Computed values

G0W0@ωB97X-D3(BJ)//ωB97X-D3(BJ) predicts that gaseous IrCp(PF3) (name: (cyclopentadienyl)(trifluorophosphine)iridium) (remark: not checked against measurements; a ground state's spin is unsure) has an E$_{B}$ of occupied level 13 (numbered from the HOMO, degenerate levels grouped) of 13.2 eV, an E$_{B}$ of occupied level 14 (numbered from the HOMO, degenerate levels grouped) of 13.7 eV, an E$_{B}$ of occupied level 15 (numbered from the HOMO, degenerate levels grouped) of 14.5 eV, an E$_{B}$ of occupied level 16 (numbered from the HOMO, degenerate levels grouped) of 14.7 eV, an E$_{B}$ of occupied level 17 (numbered from the HOMO, degenerate levels grouped) of 14.8 eV and an E$_{B}$ of occupied level 18 (numbered from the HOMO, degenerate levels grouped) of 15.3 eV.

DD-PBE0 on HSE06 geometries predicts that a Ca–Li defect pair (Ca$_{\mathrm{Ga}}$–Li$_{\mathrm{i}}$) in alpha-gallium(III) nitride (charge +1, spin 1/2, about Cs symmetry, nucleus: Li with 3 N at 1.95 to 2.01 Å, 5 Ga at 2.34 to 2.47 Å and 1 Ca at 2.47 Å, part of the defect, 4.57 Å from the atom with the most spin) has a ⁷Li isotropic hyperfine coupling constant of -0.53 MHz, a ⁷Li dipolar hyperfine coupling T (A∥ = a$_{iso}$ + 2T) of 0.32 MHz, a nuclear quadrupole coupling constant of lithium-7 of -0.16 MHz and a Voronoi spin population of the atom of -0.001 electrons.

r²SCAN gives a Ge–Ti defect pair (Ge$_{\mathrm{Si}}$–Ti$_{\mathrm{Si}}$) in 4H-silicon carbide (4H polytype, charge 0, on the Si site with 4 C at 1.89 to 1.90 Å and the Si site with 4 C at 1.88 to 1.89 Å, atom: Ge with 4 C at 1.95 to 1.97 Å, part of the defect) a ground-state Bader charge of Ge of 1.49 e.

r2SCAN on r2SCAN+rVV10 geometries predicts that a Hf atom (bonded to 4 Br, and to 3 N of the surface) of intact adsorbed HfBr4 on (111)-oriented TiN with one NH on every N site of the next growth layer (adsorption density 1.08 nm⁻²) (remark: an idealized termination) has a Bader charge on Hf in the ground state of 2.33 e, a final-state Bader charge of Hf, including the core-hole charge of 2.16 e and a screening electrons gained by the adsorbate with the core hole (Bader count, which overstates charge transfer) of 0.85.

r2SCAN+rVV10 gives GaAs (110) surface, bare before adsorption, with 17.7 × 10¹⁴ Br atoms/cm² adsorbed (lateral cell area of 1.35 nm²) (remark: a lower structure may exist; a rebuilt layer, which a real surface needn't reach) an initial mean Bader charge on lifted surface Ga with 2 bonds to added Br of 0.73 e, a post-modification mean Bader charge, lifted surface Ga bonded to 2 added Br of 1.07 e, a mean d(Ga–As) of intact back bonds before modification (lifted surface Ga bearing 2 added Br) of 2.471 Å and a mean intact Ga–As back-bond length after modification for a raised surface Ga atom bound to 2 added Br of 2.399 Å.

GGA-PBEsol predicts that an interstitial O atom at the TiN(111)/C54-TiSi$_{2}$(001) coincidence interface with N termination on the TiN side (1 solute per 1.38 nm², 7:19 surface-cell coincidence, twist 4.2°, TiN strain -3.1% and -3.6%, axes set so that a < b < c) (remark: the same calculation in r2SCAN missed its lab check; an idealized interface, with no sites tried inside the TiN; may depend strongly on the coverage; the fracture surfaces are metastable; the conductor would break within itself first) has a Δ(2γ_int) per solute atom in the Rice-Wang model, solute on the TiSi$_{2}$ fracture surface (negative = embrittling) of -1.78 eV.

rev-vdW-DF2 gives the transition state of F penetration into the stepped Mo(321) surface (10.8 atoms of F per nm² adsorbed (6 per cell), weakest-bound atom between its most favourable site at most 2.15 Å below the surface and its most favourable site 2.15–4.3 Å below, the others remaining on the surface) a maximum host displacement Δr$_{max}$ due to all F atoms in the cell of 0.50 Å and a lattice distortion energy of the host per cell, induced by all F atoms together of 3.10 eV.

HSE06+D3(BJ) predicts that the hydrogen interstitial (H_i) in the vicinity of the monolayer MoS$_{2}$/a-Al$_{2}$O$_{3}$ interface (ML MoS$_{2}$, d = 0.4 Å from interface 1, coordinated by 1 O for q = +1 and by 1 S for q = -1) (remark: one site in one model; one charge is only metastable; its depth differs with its charge; this method missed its lab check) has a thermodynamic charge transition level ε(+1/-1) relative to the valence band maximum of monolayer MoS$_{2}$ of 2.90 eV, an E$_{C}$ − ε(+1/-1) for monolayer MoS$_{2}$ of -0.78 eV, a (+1/-1) charge transition level above the VBM of amorphous Al$_{2}$O$_{3}$ of 3.44 eV and a trap depth below the conduction band of amorphous Al$_{2}$O$_{3}$, +1/-1 transition of 2.00 eV.

r2SCAN on r2SCAN+rVV10 geometries gives one Xe atom in amorphous GeSe2 (at one cell's bottleneck, centred 2.04 Å from the nearest atom of the undisturbed glass, closest contact Xe to Se 3.29 Å) (remark: not checked against measurements; a learned potential made the glass; the top is approximate, as no saddle converged) a permeation barrier (highest point on the lowest-barrier path through the glass, relative to the free gas) of 1.61 eV and a migration barrier from the lowest-energy site to the highest saddle point on the most favorable path through the glass of 1.33 eV.

r²SCAN gives Ag (Fm-3m) (in shear on (111) along [1-10], other stresses relaxed) (remark: not checked against measurements; so low a stress is rough, and there may be a later peak) a γ$_{eng}$ at τ$_{peak}$ of 12.2 %.

HISS + transition-state theory with a kT/h prefactor gives a Si dangling bond (backed by two Si and one O) near the interface of HfO2/SiO2 on Si(001) (model 2) (0.5 Å into the Si from interface 1, the upper (001) face of Si against SiO2, total charge 0, reaction: Si• + HCl → Si-Cl + H) (remark: one path at one site in one model; not checked against measurements) a log10 of the zero-point-energy-corrected forward reaction frequency in Hz (s⁻¹) at 125 °C of 6.1, a log10 of the zero-point-energy-corrected forward reaction frequency in Hz (s⁻¹) at 400 °C of 9.1, a common logarithm of the zero-point-corrected back-reaction rate in s⁻¹ at 125 °C of 4.5 and a common logarithm of the zero-point-corrected back-reaction rate in s⁻¹ at 400 °C of 8.2.

RPBE gives silicon (No. 194) (hexagonal-diamond structure, in tension along [2-1-10], other stresses relaxed) a true stress at 15% tensile strain of 16.5 GPa, a true stress at 17.5% tensile strain of 18.0 GPa, a true stress at 20% tensile strain of 19.0 GPa, a true stress at 22.5% tensile strain of 19.3 GPa and a true stress at 25% tensile strain of 18.9 GPa.

LAK on r2SCAN geometries predicts that an O atom (bonded to 1 In and 2 Ga; 3.05 Å from the defect) at an O vacancy (charge +2; the missing O was bonded to 1 In and 2 Ga; nearest metals Ga at 2.0 Å, In at 2.0 Å, Ga at 3.0 Å, Ga at 3.1 Å and Ga at 3.5 Å) in In-Ga-Zn oxide (amorphous, 2:3:1 metal atomic ratio) (remark: such values missed their lab check; a learned potential made the glass) has a nuclear quadrupole coupling constant C_Q of ¹⁷O of 4.85 MHz.

RPBE//rev-vdW-DF2 gives HCl adsorbed on an aluminum-terminated Al$_{3}$Ti(110) slab precovered with 11.4 chlorine atoms per nm² (simulation cell of 1.4 nm² in the surface plane) (remark: the same calculation in rev-vdW-DF2 missed its lab check on clean surfaces; the surface itself rearranges; the layer rearranges into a lower form than its reference; an adsorbed state may be short-lived; the layer has a lower arrangement that the search missed; may include a further rebuilding of the surface) an energy of adsorption (negative = exothermic) of 0.04 eV and an E$_{ads}$ − E$_{ads}$(clean surface), positive if weaker of 0.07 eV.

r²SCAN gives an In atom (bonded to 5 O; 3.42 Å from the defect) at an O vacancy holding two H (charge +2; as one H on metal and a hydroxyl; the missing O was bonded to 1 In and 2 Ga; nearest metals Ga at 1.9 Å, Ga at 2.2 Å, In at 2.8 Å, In at 3.4 Å and In at 3.5 Å) in In-Ga-Zn oxide (amorphous, 3:1:1 metal atomic ratio) (remark: not checked against measurements; a learned potential made the glass; without the cell's charged background, about 0.2 eV higher per unit of positive charge; with the core hole its sign may differ) a ΔE$_{B}$(In 1s, initial state) with respect to the pristine-film In average of -0.20 eV and a ΔE$_{B}$(In 1s, initial state) with respect to the same site in the defect-free cell of 0.11 eV.

r²SCAN gives platinum silicide (No. 62) (MnP prototype, b < a < c setting, [100] tensile loading, other stresses relaxed to zero) (remark: in r2SCAN the structure is unstable, or nearly so, even before it's strained) a volume strain ε$_{V}$ in tension at ε = 1% of 0.4 %, a volume strain ε$_{V}$ in tension at ε = 2.5% of 1.0 %, a volume strain ε$_{V}$ in tension at ε = 5% of 1.9 %, a volume strain ε$_{V}$ in tension at ε = 7.5% of 2.9 %, a volume strain ε$_{V}$ in tension at ε = 10% of 4.0 % and a volume strain ε$_{V}$ in tension at ε = 11.5% of 4.7 %.

HSE06 on r2SCAN geometries gives a Ga atom (bonded to 5 O; 3.76 Å from the defect) at an O vacancy (charge 0; the missing O was bonded to 2 In and 2 Ga; nearest metals In at 1.8 Å, Ga at 1.8 Å, In at 2.1 Å, Ga at 2.3 Å and Ga at 3.7 Å) in amorphous oxide of In and Ga in the atomic ratio 2:1 (remark: such values missed their lab check; a learned potential made the glass; the sign means little, as η is near 1) a ⁷¹Ga C_Q of 11.3 MHz.

HSE06-D3(BJ)//r2SCAN+rVV10 with a CCSD(T) cluster correction gives the etch step (*O)SiF3 + F(g) → *O• + SiF4(g) (F• breaking the last Si-O back bond, from the Si side; once the site has reacted with 2 HF) on α-cristobalite SiO2(101) with 4.9 F per nm² (1.63 nm² cell) (remark: not checked against measurements) an adsorption energy E$_{ads}$ prior to reaction, with negative values for exothermic adsorption of -0.01 eV, a reaction energy from the separated reactants to the separated products of -0.48 eV, a ΔE$_{rxn}$ (separated reactants → adsorbed products, before desorption) of -0.82 eV and a desorption energy of the gaseous reaction product of 0.34 eV.

PBEsol ΔSCF on r2SCAN+rVV10 geometries predicts that a surface Hf atom (bonded to 7 O; 1.6 Å below the adsorbate-free surface's top heavy atom) beside intact adsorbed SiH2(NMe2)2 on hydroxylated monoclinic HfO2(-111), with 2.3 terminal OH and 2.3 bridging OH per nm² (coverage 0.76 per nm²) (remark: its lab check passed, but had no case like this; a bond of the surface opens; less sure for a transition metal in a compound) has a ΔE$_{B}$(Hf 4f7/2) relative to the substrate line of -0.07 eV.

r²SCAN predicts that an O atom (bonded to 3 Zn; 3.07 Å from the defect) at interstitial H (charge +1; as a hydroxyl; nearest metals Zn at 2.4 Å, Zn at 2.4 Å, Zn at 2.5 Å, In at 2.7 Å and Zn at 2.7 Å) in amorphous oxide of In and Zn in the atomic ratio 1:5 (remark: such values missed their lab check; a learned potential made the glass) has a nuclear quadrupole coupling constant C_Q of ¹⁷O of 2.72 MHz and a quadrupole asymmetry parameter η of 0.49.

HSE06 gives a substitutional Rh impurity at the Al site (Rh$_{\mathrm{Al}}$) in α-aluminum oxide (No. 167) (charge -2, spin 1, about C3 symmetry, nucleus: O with 4 Al at 1.84 to 2.00 Å, 4.83 Å from the atom with the most spin, mean of 3 alike) an isotropic ¹⁷O hyperfine constant A$_{iso}$ of -1.34 MHz, a uniaxial hyperfine constant b of the oxygen-17 nucleus (A∥ = a + 2b) of -0.29 MHz, a ¹⁷O C$_{Q}$ of 3.04 MHz, a η of 0.42, a Voronoi spin population of the atom of 0.003 electrons and a PAW-sphere p spin population of the atom of 0.002 electrons.

CCSD(T)//ωB97X-D3(BJ) predicts that the gas-phase dissociative electron attachment e⁻ + S(NHMe)(NEtMe) → S(NHMe) + NEtMe⁻ (remark: not checked against measurements) has a 0 K thermochemical limit for the reaction of 1.53 eV.

HSE06 gives Ti on Si's site next to a vacancy of N in β-Si3N4 (P63/m) (in its lowest form at each charge) (remark: not checked against measurements) an E(0/−) - E$_{VBM}$ of 2.83 eV, a pressure coefficient of the energy separation from the VBM up to the (0/-1) level of 12 meV/GPa and a pressure coefficient of the (0/-1) transition level relative to the conduction band, as depth below the CBM of 2 meV/GPa.

r²SCAN gives an O vacancy with added 2 H near the interface of orthorhombic Hf0.5Zr0.5O2(100) on amorphous SiO2 (1.8 Å into the orthorhombic Hf0.5Zr0.5O2 from interface 1) (remark: one site in one model; a metastable level in HSE06; a nearby site is lower; a lower state of another sort isn't counted; the same calculation in HSE06 missed its lab check) a defect charge transition energy (+2/+1) above the valence band edge of orthorhombic Hf$_{0.5}$Zr$_{0.5}$O$_{2}$ of 3.69 eV.